DFT results

We ran DFT (PBE) on rock-salt HfC in Fm-3m (remark: without LO-TO splitting) and found that its highest optical phonon frequency at Γ is 433 cm^-1.

We ran PW91 on InScSe3 in P63/mmc (remark: without LO-TO splitting) and found that its highest optical phonon frequency at Γ is 295 cm^-1.

We ran DFT (PBEsol) on HfZn in Pm-3m, no. 221 (remark: without LO-TO splitting) and found that its highest optical phonon frequency at Γ is 168 cm^-1.

When cubic perovskite CsHgF3 in Pm-3m (+2.4% biaxial strain in the (001) plane) is calculated with DFT (PBEsol) (remark: without LO-TO splitting), the highest optical phonon frequency at Γ is 395 cm^-1.

When a freestanding sheet of S2W (-1% biaxial strain in its plane) is calculated with DFT (PBE) (remark: without LO-TO splitting), the highest optical phonon frequency at Γ is 428 cm^-1.

We ran PET-OMat-S (machine-learned potential) on La2NiAlO6 in P4/mmm (remark: without LO-TO splitting) and found that its highest optical phonon frequency at Γ is 653 cm^-1.

We ran PET-OMAD-S (machine-learned potential) on Ga5PSb4 in P4/mmm, no. 123 (remark: doubtful: it relaxed to a cell whose proportions differ from the given one's by over 8%; without LO-TO splitting) and found that its highest optical phonon frequency at Γ is 172 cm^-1.

We ran DFT (PBEsol) on Nb2ReTi in P2/m, no. 10 (+1.2% biaxial strain in the (001) plane) (remark: without LO-TO splitting) and found that its highest optical phonon frequency at Γ is 256 cm^-1.

When BaO8P2Sn in C2/m, no. 12 is calculated with r2SCAN meta-GGA (remark: without LO-TO splitting), the highest optical phonon frequency at Γ is 1187 cm^-1.

When PbSi2 in I-4m2, no. 119 (on the lattice of SnSi2) is calculated with MACE-MPA-0 (machine-learned potential) (remark: without LO-TO splitting), the highest optical phonon frequency at Γ is 436 cm^-1.

When CoNi7Si4 in P-3m1, no. 164 is calculated with PET-OMat-S (machine-learned potential) (remark: without LO-TO splitting), the highest optical phonon frequency at Γ is 400 cm^-1.

We ran SevenNet-l3i5 (machine-learned potential) on rock-salt SbSc (remark: without LO-TO splitting) and found that its highest optical phonon frequency at Γ is 171 cm^-1.